{"formula": "Th3Si2", "sg": "No. 127", "xc": "DFT-r2SCAN", "CIELAB lightness L*": 83, "a* (CIELAB colour)": 0.00, "color parameter b*": 4, "CIELAB chroma C*": 4}
{"formula": "AuMnSb", "sg": "No. 216", "xc": "DFT-r2SCAN", "CIELAB lightness L*": 82, "a* (CIELAB colour)": -6, "color parameter b*": 8, "CIELAB chroma C*": 10}
{"formula": "ZrNiPd", "sg": "C2/m", "xc": "DFT-r2SCAN", "CIELAB lightness L*": 71, "a* (CIELAB colour)": 1, "color parameter b*": -5, "CIELAB chroma C*": 5}
{"formula": "IrRuNi", "sg": "No. 40", "xc": "DFT-r2SCAN", "CIELAB lightness L*": 87, "a* (CIELAB colour)": 2, "color parameter b*": 1, "CIELAB chroma C*": 2}
{"formula": "Ta3C", "sg": "No. 166", "xc": "DFT-r2SCAN", "CIELAB lightness L*": 75, "a* (CIELAB colour)": 2, "color parameter b*": -1, "CIELAB chroma C*": 2}
{"formula": "Y2ZnSe", "sg": "R-3m", "xc": "DFT-r2SCAN", "CIELAB lightness L*": 71, "a* (CIELAB colour)": 1, "color parameter b*": 10, "CIELAB chroma C*": 10}
{"formula": "Ag3Mg2Ca", "sg": "No. 123", "xc": "DFT-r2SCAN", "CIELAB lightness L*": 93, "a* (CIELAB colour)": 0.00, "color parameter b*": 0.00, "CIELAB chroma C*": 1}
{"formula": "PtIrVNb", "sg": "No. 47", "xc": "DFT-r2SCAN", "CIELAB lightness L*": 82, "a* (CIELAB colour)": -2, "color parameter b*": 2, "CIELAB chroma C*": 3}